Calculated properties

compound & space group & case & method & remark & result \\
\hline
purple gold (AuAl$_2$) & - & - & PBE+SOC & - & DOS near E$_F$ (about ±0.2 eV) 0.284 states/eV per atom; Fermi velocity averaged over the Fermi surface 10.27 10⁵ m/s \\
LuPdGe & P6$_3$mc, hexagonal & - & PBEsol & - & DOS near E$_F$ (about ±0.2 eV) 0.527 states/eV per atom; Drude plasma energy ħω_p averaged over directions 4.715 eV; ω$_p$ (basal plane) 4.376 eV; c-axis Drude plasma frequency 5.330 eV; direction-averaged ρλ 11.45 10⁻¹⁶ Ω m²; ρλ figure of merit for basal-plane transport 15.65 10⁻¹⁶ Ω m² \\
diamond cubic Sn & - & at 2 GPa & AM05 & - & DOS near E$_F$ (about ±0.2 eV) 0.047 states/eV per atom \\
Li$_2$AuGe & F$\bar{4}$3m, cubic & - & PBEsol & - & DOS near E$_F$ (about ±0.2 eV) 0.256 states/eV per atom; Fermi velocity averaged over the Fermi surface 9.759 10⁵ m/s; isotropic shear modulus μ (Hill approximation) 35.81 GPa; Hill Young's modulus E$_H$ 92.16 GPa; elastic constant C$_{11}$ 90.31 GPa; elastic constant C$_{12}$ 62.88 GPa \\
ScAuGe & P6$_3$mc, hexagonal & +0.5% biaxial strain in the (0001) plane & PBEsol & doubtful & DOS near E$_F$ (about ±0.2 eV) 0.186 states/eV per atom \\
rock-salt ZrC & Fm$\bar{3}$m, cubic & at 4 GPa & SCAN & - & DOS near E$_F$ (about ±0.2 eV) 0.133 states/eV per atom \\
Ag$_2$ZnGe & F$\bar{4}$3m, cubic & on the lattice of Li2ZnGe & BLYP & - & DOS near E$_F$ (about ±0.2 eV) 0.378 states/eV per atom; Fermi velocity averaged over the Fermi surface 7.953 10⁵ m/s \\
TaGa$_3$ & I4/mmm, tetragonal & - & PBE & - & DOS near E$_F$ (about ±0.2 eV) 0.220 states/eV per atom; Fermi velocity averaged over the Fermi surface 3.734 10⁵ m/s \\